DFT results

TiGeSi, (001) film, thickness: approx. 9 Å, indexing: ordered cell by GGA-PBEsol => lattice parameter along the a axis 4.839 Å, b lattice parameter 4.839 Å, average distance from each atom to its closest neighbor 2.526 Å, thickness between the outermost atoms 6.822 Å
PbGeO4 in Cmmm, (010) surface, 10.3 Å film by GGA-PBE => average distance from each atom to its closest neighbor 1.982 Å, film thickness (nucleus to nucleus) 9.292 Å, shortest interatomic contact 1.855 Å
WMoSSe₃ in Pmn2₁, sheet, 3-layer stack by DFT-LDA (remark: doubtful) => conduction-band effective mass 0.79 m_e
Hf₃Nb₅C₅N₃ in Amm2 by r2SCAN meta-GGA => mean separation ⟨d⟩ between carbon and its 6 closest neighbors 2.246 Å
Hf₂ZrS₅Se in P3m1, arsenic on the sulfur site (site 4 of 5), substitution level 1/20 by r2SCAN+rVV10 (remark: doubtful) => M_tot per cell 0.344 μB, maximum site-projected spin moment 0.061 μB
ordered Hf₀.₅Ti₀.₅S₂ in Pc, (010) face, film 12.4 angstroms in thickness by MACE-MPA-0 (machine-learned potential) => surface energy σ 0.87 J/m2
InAl6P5As2 in Imm2, neutral Al vacancy (site 2 of 6), 28-atom cell by GGA-PBEsol => calculated largest eigenvalue gap in the neighborhood of the Fermi level 1.040 eV, calculated occupied-unoccupied gap 0.000 eV
W2Ag in P-3m1, (11-20) surface, 4.6 Å film by DFT-LDA => density of electronic states g(E) within roughly 0.2 eV on either side of the Fermi level 0.919 states/eV per atom
ordered AlP₀.₅Sb₀.₅ in P3m1, (11-20) face, film 8.2 angstroms in thickness by revPBE => calculated electronic band gap 1.29 eV
Pd₄Ni₂Si₃ in Amm2, (010) face, film 10.6 angstroms in thickness by GGA-PBE (remark: doubtful: it includes the strain energy of another functional's geometry) => surface energy σ 1.84 J/m2
InGaAl₂N₄ in P3m1, (11-20) face, film 8.1 angstroms in thickness by DFT-LDA => calculated electronic band gap 1.25 eV
Si5C3 in P3m1 by GGA-PBE => volume 12.4 Å3/atom
antifluorite lithium selenide by PET-OMat-S (machine-learned potential) => ΔH_f -1.27 eV atom⁻¹ [observed: formation enthalpy = -96 kcal/mol (298 K)]
MgPbO₂ in P4mm, neutral oxygen-site vacancy, cell size N_atoms = 32 by PBE+D3(BJ) => average outward breathing displacement of the defect's nearest neighbours 0.178 Å, maximum displacement of a host atom from its unrelaxed position 0.178 Å
CoNi₂Si₆ in P-3m1, (11-20) face, film 7.6 angstroms in thickness by DFT-LDA (remark: doubtful) => density of electronic states g(E) within roughly 0.2 eV on either side of the Fermi level 0.259 states/eV per atom
PtPb in P6₃/mmc, (10-10) face, film 11.2 angstroms in thickness by GGA-PBEsol => density of electronic states g(E) within roughly 0.2 eV on either side of the Fermi level 0.464 states/eV per atom